At the anisotropic Eliashberg theory in r2SCAN level, monoclinic Ti6N5 [C2/m] shows a superconducting temperature by anisotropic Eliashberg theory in r2SCAN of 3.5 K.